We ran r2SCAN on P2ON2F2 [Fdd2] and found that its heat of formation is -1.63 eV atom⁻¹.
When V3NiSb5 [Pmma] is calculated with r2SCAN+rVV10, the calculated band gap Eg is 0.00 eV.
When MoPt2-type CrNi2 is calculated with PBEsol (remark: the magnetic order is undecided), the net spin moment is 0.00 μB/atom.
When Ti6IrCu intermetallic [P-4m2] is calculated with r2SCAN (remark: the magnetic order is undecided), the max. atomic moment is 0.39 Bohr magnetons, the magnetization is 0.00 T and the absolute DOS spin polarization at EF is 0.00 %.